{"formula": "NbN", "sg": "P-6m2", "case": "Al migration by the vacancy mechanism, on N's site, paired with a vacancy of N, rich limits set by the pure elements or spontaneous vacancies, ignoring other compounds", "xc": "r2SCAN", "remark": "this method missed its lab check; an upper bound; diffusion in real samples may be far faster", "activation energy of diffusion with equilibrium vacancies (Nb-rich) [eV]": 4.91, "activation energy of diffusion with equilibrium vacancies (N-rich) [eV]": 7.57}
{"formula": "a free-standing (110) film of 10 cation layers cut from rock salt (Fm-3m) MgO", "case": "2×2 cell, with 1 × (3 O replaced by 2 N) on each face per 50 Å² cell", "xc": "LDA on r2SCAN+rVV10 geometries", "remark": "not checked against measurements", "surface energy (mean of both faces, relative to the crystal and free NH3 and H2O at 0 K) [J/m2]": 5.04, "energy relative to the bulk rock salt (Fm-3m) phase and free NH3 and H2O at 0 K [meV per cation]": 779.5, "energy change from the bare film (per 3 O replaced by 2 N, taking up NH3 and giving off H2O, negative if favorable) [eV]": 7.698, "magnitude of the difference between its faces' vacuum levels [eV]": 0.01}
{"formula": "CH3C(N)NC(CH2)CHO* → CH3C(N)NC(CH2)CO* + H* on Cu(111)", "xc": "harmonic transition-state theory on rev-vdW-DF2", "remark": "this method missed its lab check on barriers", "log10 of the forward rate constant in s⁻¹ (200 °C)": 4.0, "log10 of the forward rate constant in s⁻¹ (300 °C)": 5.7, "log10 of the forward rate constant in s⁻¹ (400 °C)": 6.8, "log10 of the backward rate constant in s⁻¹ (300 °C, per site at unit coverages)": 8.8}
{"formula": "free-standing (110) slab of monoclinic (P21/c) HfO2 with 12 cation layers", "case": "before adsorption", "xc": "one-shot HSE06 on r2SCAN+rVV10 orbitals and geometries", "remark": "this method missed its lab check; the k-mesh can miss a band edge", "ionisation energy (from the bulk band edge, mean of both faces) [eV]": 6.95}
{"formula": "tetragonal (P42/nmc) HfO2 with Al on 12.5% of the cation sites and compensating vacancies on 3.12% of the O sites, with the dopants filling adjacent cation planes in turn, normal to the polar phase's a axis", "case": "fully relaxed Hf28Al4O62 supercell", "xc": "HSE06", "remark": "not checked against measurements; the tetragonal cell is distorted, and is tetragonal only on average", "shortest edge of the pseudocubic cell [Å]": 5.023, "middle edge of the pseudocubic cell [Å]": 5.068, "longest edge of the pseudocubic cell [Å]": 5.148}
{"formula": "isolated system of one neutral carbon atom and one neutral technetium atom", "case": "lowest electronic state found, unrestricted calculation", "xc": "scalar-relativistic r2SCAN", "net number of unpaired spins (0.45 Å apart)": 1, "net number of unpaired spins (0.5 Å apart)": 1, "net number of unpaired spins (0.6 Å apart)": 1, "net number of unpaired spins (0.7 Å apart)": 1, "net number of unpaired spins (0.8 Å apart)": 1, "net number of unpaired spins (0.9 Å apart)": 1}
{"formula": "indium-doped wurtzite GaN (16.7% of cation sites)", "case": "zero pressure, one Ga40In8N48 SQS", "xc": "r2SCAN", "remark": "the same calculation in HSE06 missed its lab check", "calculated band gap (counting any defect levels) [eV]": 1.77}
{"formula": "rhodium (111) surface with adsorbed BH", "case": "supercell area of 1.01 nm²", "xc": "rev-vdW-DF2", "mean formation energy per adsorbate (1.0 per nm², against BH3(g) and H2(g)) [eV]": -1.96, "mean formation energy per adsorbate (4.0 per nm², against BH3(g) and H2(g)) [eV]": -1.98, "mean formation energy per adsorbate (6.0 per nm², against BH3(g) and H2(g)) [eV]": -1.98, "mean formation energy per adsorbate (7.9 per nm², against BH3(g) and H2(g)) [eV]": -1.97, "mean formation energy per adsorbate (9.9 per nm², against BH3(g) and H2(g)) [eV]": -1.98, "mean formation energy per adsorbate (11.9 per nm², against BH3(g) and H2(g)) [eV]": -1.97}
{"formula": "Co(CH2CHCH2)* → Co(CH2CHCH)* + H* on Al/Co-terminated CoAl(110)", "xc": "rev-vdW-DF2", "remark": "this method puts whole depositions too far uphill; the program warned about an electronic state", "reaction energy (each species adsorbed separately) [eV]": -0.04}
{"formula": "a single Mo adatom on W(110) with Sn in a quarter of its top layer", "xc": "r2SCAN+rVV10", "remark": "this method missed its lab check on metal adatoms; the added element's arrangement is assumed", "adsorption energy from the free atom (negative if bound) [eV]": -4.314}
{"formula": "gas-phase dissociation SiF4(PMe3)⁺ (in loosely held pieces) → SiF4 + PMe3⁺", "xc": "ωB97M-V//ωB97X-D3(BJ)", "remark": "not checked against measurements", "dissociation energy at 0 K [eV]": 0.13}
{"formula": "gas-phase reaction Mo(SiH3)F5 → MoF5 + SiH3", "xc": "ωB97M-V//PBE0-D3(BJ)", "remark": "not checked against measurements", "bond dissociation enthalpy at 298 K [kJ/mol]": 97.2, "Gibbs energy of reaction at 298 K and 1 bar [kJ/mol]": 46, "Gibbs energy of reaction at 500 K and 1 bar [kJ/mol]": 11, "Gibbs energy of reaction at 700 K and 1 bar [kJ/mol]": -22}
{"formula": "amorphous In-Ga oxide (In:Ga = 3:1)", "case": "In atom (bonded to 5 O at 2.07 to 2.27 Å), defect-free, quenched sample 2", "xc": "r2SCAN with semicore states", "remark": "such values missed their lab check, which had only other elements; a learned potential made the glass", "quadrupole coupling C_Q of ¹¹⁵In [MHz]": -177}
{"formula": "gaseous BO2⁺", "case": "triplet, cation of: boron dioxide", "xc": "ωB97X-D3(BJ)", "B-O distance (center to ligand) [Å]": 1.297, "O-B-O angle [degrees]": 180}
{"formula": "one Ga atom on a perfect, vacancy-free 1T-PtS2 ML sheet (freestanding)", "case": "at the minimum-energy position", "xc": "r2SCAN+rVV10", "distance from the sheet's mid-plane [Å]": 0.88, "Bader charge of Ga [e]": 1.25, "Hirshfeld moment of Ga [μB]": 0.01, "net spin moment [μB]": 1, "shortest Ga-S distance [Å]": 2.27, "shortest Ga-Pt distance [Å]": 2.40}
{"formula": "isolated system of one neutral cobalt atom and one neutral tungsten atom", "case": "lowest state found, referenced to the free atoms", "xc": "scalar-relativistic PBE0", "remark": "not checked against measurements; lacks spin-orbit coupling, which matters here", "interaction energy (1 Å apart) [eV]": 129.0, "interaction energy (1.1 Å apart) [eV]": 75.40, "interaction energy (1.2 Å apart) [eV]": 43.48, "interaction energy (1.3 Å apart) [eV]": 24.49, "interaction energy (1.4 Å apart) [eV]": 13.37, "interaction energy (1.5 Å apart) [eV]": 6.970}
{"formula": "diamond cubic Si", "sg": "Fd-3m", "case": "Ge on Si's site next to a vacancy of Si, charge +1, spin 1/2, about Cs symmetry", "xc": "PBEsol on HSE06 geometries", "remark": "sensitive to the k-mesh", "net spin on all the Ge atoms [electrons]": 0.08, "net spin on all the Si atoms [electrons]": 0.92}
{"formula": "F- and NH-containing amorphous Si3N4 after atomic rearrangement", "case": "one impact of a neutral 25 eV Ar atom, incident along the normal, on a line that passes 0.33 Å from H 1.0 Å below the top and 0.78 Å from N 1.8 Å below the top, slab at 0 K, at the moment of the greatest force on the projectile", "xc": "PBEsol on r2SCAN geometries", "remark": "not checked against measurements; one trajectory, not a mean; a learned potential made the glass", "potential energy (relative to the slab at rest and the projectile far away) [eV]": 7.47}
{"formula": "Mn substituting for Ti at the (011) twin boundary in C54 TiSi2", "case": "0.88 solute atoms per nm², with a the shortest axis and c the longest", "xc": "r2SCAN", "remark": "not checked against measurements; the solute's site lies off the boundary plane", "segregation energy from the same sort of site in bulk TiSi2 (negative if bound) (most stable site) [eV]": 0.03}
{"formula": "bare TiN(100) surface versus an amorphous SiO2 surface with 4.1 OH per nm²", "case": "initial uptake of bis(ethylbenzene)molybdenum after the inhibitor bis(dimethylamino)dimethylsilane (100 Pa; a full layer wherever it stays), P_prec = 10 Pa", "xc": "transition-state theory on r2SCAN+rVV10 (no better than guessing on published processes)", "remark": "this method missed its lab check on sticking probabilities; first steps on ideal surfaces, not a film's selectivity; one patch of a glass that a learned potential made; the slab has a lower form; this approach missed its lab check on selectivity; uptake on SiO2 is rough; uptake on TiN(100) is rough", "log10 of the uptake rate on TiN(100) over that on SiO2 (150 °C)": 5.6, "log10 of the uptake rate on TiN(100) over that on SiO2 (250 °C)": 4.0, "log10 of the uptake rate on TiN(100) over that on SiO2 (350 °C)": 12.2}
{"formula": "bixbyite In2O3", "sg": "Ia-3", "case": "Sn on In's site next to interstitial F, charge 0, on the In site with 6 O at 2.18 Å, atom: O with 1 Sn at 2.07 Å and 3 In at 2.16 to 2.28 Å, 2.1 Å from the defect", "xc": "PBEsol ΔSCF on r2SCAN geometries", "remark": "such values missed their lab check", "core-level O 1s binding-energy shift (relative to the perfect crystal) [eV]": 0.45}
{"formula": "gaseous Zr(OEt)2⁺", "case": "doublet, cation of: diethoxozirconium", "xc": "ωB97X-D3(BJ)", "Hirshfeld charge on the Zr atom [e]": 1.04, "Hirshfeld charge on each ethoxo ligand [e]": -0.02, "Hirshfeld spin population on the Zr atom": 0.98, "Hirshfeld spin population on each ethoxo ligand": 0.01}
{"formula": "pseudomorphic Rh overlayer on clean TiC(100)", "case": "2 ML thick", "xc": "r2SCAN+rVV10", "work function [eV]": 4.60, "shortest distance from the first layer to substrate C [Å]": 1.99, "Bader charge per atom of the first layer [e]": -0.10, "magnitude of the top layer's Hirshfeld spin moment per atom [μB]": 1.49, "top layer's d-band centre relative to the Fermi level [eV]": -1.79}
{"formula": "gas-phase dissociative ionization e⁻ + YMeCl2 → YMeCl + Cl⁺ + 2 e⁻", "xc": "ωB97M-V//ωB97X-D3(BJ)", "remark": "not checked against measurements", "thermochemical threshold energy at 0 K [eV]": 18.39}
{"formula": "interstitial-site C at the 22° asymmetric boundary joining (10 -9 -1 7) and (5 -11 6 7) grain surfaces in Ru (hcp)", "case": "site ranked 2 of 101 by stability with a machine-learned interatomic potential (1 = most stable), 0.84 solute atoms/nm²", "xc": "PBEsol + Landauer transport", "remark": "the same calculation in r2SCAN missed its lab check on pure metals' clean boundaries; the solute changed the boundary's structure; may not be converged", "specific resistance added to the clean boundary's [fΩ m²]": -0.019, "specific resistance [fΩ m²]": 0.648, "mean electron reflection probability (incident from the (10 -9 -1 7) grain) [%]": 50.0, "mean electron reflection probability (incident from the (5 -11 6 7) grain) [%]": 51.2, "Landauer conductance per area [×10¹⁵ S/m²]": 0.7805}
{"formula": "Ni3Si", "sg": "Pm-3m", "case": "B at a vacancy trap on the Si sublattice, B coordinated by 12 Ni, vacancy formation energy included, referenced to α-rhombohedral B and elemental Si", "xc": "r2SCAN", "remark": "not checked against measurements", "solution energy (without zero-point energy) [eV]": 2.44}
{"formula": "the gas-phase reaction Ru(C2H5)Cp(CO)2 + Si(OH)(OSiH3)3 → RuCp(OH)(CO)2 + Si(OSiH3)3(CH2CH3)", "case": "second reactant: a molecular model of a lone silanol; surface modeled: silica", "xc": "ωB97M-V//ωB97X-D3(BJ)", "remark": "not checked against measurements", "reaction enthalpy at 298 K [kJ/mol]": 130.2, "Gibbs energy of reaction at 100 °C and 1 bar [kJ/mol]": 130.0, "Gibbs energy of reaction at 200 °C and 1 bar [kJ/mol]": 129.8, "Gibbs energy of reaction at 300 °C and 1 bar [kJ/mol]": 129.6, "Gibbs energy of reaction at 400 °C and 1 bar [kJ/mol]": 129.3}
{"formula": "H-atom loss on electron ionization of gaseous CHF2CHF (products: CHF2CF⁺ + H + 2 e⁻)", "case": "parent molecule: 1,2,2-trifluoroethyl radical", "xc": "ωB97M-V//ωB97X-D3(BJ)", "remark": "not checked against measurements", "thermochemical threshold energy at 0 K [eV]": 14.01}
{"formula": "the reaction N(CH3)2* + H2O* → HN(CH3)2* + OH* on Mo(321)", "xc": "harmonic transition-state theory on optB88-vdW//rev-vdW-DF2", "remark": "the same calculation in rev-vdW-DF2 missed its lab check on barriers", "log10 of the forward rate constant in s⁻¹ (200 °C, per site at unit coverages)": 6.6, "log10 of the forward rate constant in s⁻¹ (300 °C, per site at unit coverages)": 7.5, "log10 of the forward rate constant in s⁻¹ (400 °C, per site at unit coverages)": 8.2, "log10 of the backward rate constant in s⁻¹ (300 °C, per site at unit coverages)": 3.4}
{"formula": "scandium-doped wurtzite AlN (16.7% of cation sites)", "case": "(0001) film, -3% biaxial strain, one Al40Sc8N48 SQS, lowest-barrier unconstrained switching path found, 48 f.u.", "xc": "r2SCAN+rVV10", "remark": "not checked against measurements", "switching barrier [meV per formula unit]": 86.6}
{"formula": "Nb2O5 glass", "case": "one Ne atom, closest guest–host pair Ne···O at 2.35 Å, in one cell's bottleneck, bounded by a ring of 7 Nb plus 7 O and centred 1.17 Å from the nearest atom of the glass without the guest", "xc": "PBE0-D3(BJ) on r2SCAN+rVV10 geometries", "remark": "not checked against measurements; a learned potential made the glass; bonds of the glass change; the top is approximate, as no saddle converged", "barrier to permeation (highest point of the easiest path through the glass, relative to the free gas) [eV]": 1.06, "barrier to diffusion (highest point of the easiest path through the glass, relative to the lowest site) [eV]": 1.13}
{"formula": "thermal ALD of RhSi on Si-terminated MnP-type RhSi(011) (axes b < a < c) from RhCl3, then SiH2I2", "case": "doses: 10 Pa for 2 s then 100 Pa for 10 s, with 5 s purges", "xc": "a mean-field microkinetic model on r2SCAN+rVV10//rev-vdW-DF2 (worse than guessing on published processes)", "remark": "this model missed its lab check; growth from the precursor alone may be false; saturation is unsure, as dense layers rebuild the surface; no growth of RhSi; that may be false, as this functional puts deposition too far uphill; not yet steady", "net Rh growth per cycle (200 °C) [atoms/nm²]": 0.10, "net Si growth per cycle (200 °C) [atoms/nm²]": 0.00}